Computed values

- H<sub>2</sub>O* dissociation to OH* and H* on the Rh(111) surface with 1.9 preadsorbed EtCp ligands per nm², 1.57 nm² cell: RPBE//rev-vdW-DF2 barrier height from the adsorbed reactant to the transition state 1.03 eV, reverse activation energy relative to the separately adsorbed products 0.73 eV, E<sub>TS</sub> relative to the gas-phase reactant 0.94 eV
- the reaction CH3CH(CH3)OH* → CH3C(CH3)OH* + H* on Ru(0001) precovered with 2.9 tmm per nm², 1.02 nm² cell, tmm: trimethylenemethane: RPBE//rev-vdW-DF2 (remark: the reactant is unbound in this method, so this means little) barrier height from the adsorbed reactant to the transition state 3.01 eV
- CH<sub>2</sub>OH(a) → CH<sub>2</sub>(a) + OH(a) at the Al-terminated NiAl(100) surface: rev-vdW-DF2 (remark: this method missed its lab check) barrier height from the adsorbed reactant to the transition state 0.52 eV
- reaction HfCpN* → Hf(Cp)* + N* on Hf/N-terminated HfN(100): r2SCAN+rVV10//rev-vdW-DF2 (remark: the same calculation in rev-vdW-DF2 missed its lab check) barrier height from the adsorbed reactant to the transition state 2.84 eV
- the reaction SiI2OC(CH3)(CHC(CH3)(O))* → SiIOC(CH3)(CHC(CH3)(O))* + I* on Ni/Si-terminated NiSi(010) (axes b < a < c): r2SCAN+rVV10//rev-vdW-DF2 (remark: the same calculation in rev-vdW-DF2 missed its lab check; the barrier may be too low, as DFT didn't follow the whole path) barrier height from the adsorbed reactant to the transition state 0.23 eV
- the reaction Ir(cyclo[CCHCHCHCH])(CO)2* → Ir(CO)2* + cyclo[CCHCHCHCH]* on Ir(100): optB88-vdW//rev-vdW-DF2 (remark: the same calculation in rev-vdW-DF2 missed its lab check; an adsorbate's ring lies on the surface, and has nearly left its metal) barrier height from the adsorbed reactant to the transition state 0.73 eV
- reaction MoCp2Cl* → MoCp2* + Cl* on Mo(110): optB88-vdW//rev-vdW-DF2 (remark: the same calculation in rev-vdW-DF2 missed its lab check; an adsorbate's ring lies on the surface, and has nearly left its metal) barrier height from the adsorbed reactant to the transition state 0.09 eV
- reaction Al(N(CH3)2)(acac)* → Al(acac)* + N(CH3)2* on Al-terminated Ni2Al3(10-11), acac: acetylacetonate: optB88-vdW//rev-vdW-DF2 (remark: the same calculation in rev-vdW-DF2 missed its lab check) barrier height from the adsorbed reactant to the transition state 0.60 eV
- Si<sub>3</sub>H<sub>8</sub>* → SiH<sub>3</sub>SiHSiH<sub>3</sub>* + H* step on CoSi<sub>2</sub>(111) with Si termination and 4.0 Cp per nm² preadsorbed, 1.49 nm² cell: rev-vdW-DF2 (remark: this method missed its lab check on clean surfaces' barriers; the layer has a lower arrangement that the search missed; the barrier may be too high, as the path starts above the reactants' lowest state) barrier height from the adsorbed reactant to the transition state 1.55 eV, E<sub>TS</sub> relative to the gas-phase reactant 0.95 eV
- the reaction Co(CO)3(NO)* → Co(CO)3* + NO* on Co/Si-terminated CoSi(100) precovered with 5.1 CH3 per nm², 1.17 nm² cell: RPBE//rev-vdW-DF2 (remark: the surface itself rearranges; the layer rearranges into a higher form than its reference, and a lower one may exist; an adsorbed state may be short-lived; the barrier may be too high, as the path starts above the reactants' lowest state; the saddle has no imaginary mode on a rigid slab; further bonds break past the saddle; the reactant is unbound in this method, so this means little) barrier height from the adsorbed reactant to the transition state 0.29 eV
- surface reaction cyclo[CCH<sub>2</sub>CHCHCHCH<sub>2</sub>CH<sub>2</sub>CH]ad → cyclo[CCHCH<sub>2</sub>CH<sub>2</sub>CHCHCHCH]ad + Had on Al/Cu-terminated θ-CuAl<sub>2</sub>(101): optB88-vdW//rev-vdW-DF2 (remark: the same calculation in rev-vdW-DF2 missed its lab check) barrier height from the adsorbed reactant to the transition state 1.18 eV
- reaction Ru(acac)3* → Ru(CH3C(O)CC(CH3)O)(acac)2* + H* on Al-terminated RuAl(100) precovered with 22.3 Ru per nm², 1.61 nm² cell, acac: acetylacetonate: rev-vdW-DF2 (remark: this method missed its lab check on clean surfaces' barriers; the search may have missed a lower arrangement of the layer) barrier height from the adsorbed reactant to the transition state 1.06 eV, E<sub>TS</sub> relative to the gas-phase reactant -6.24 eV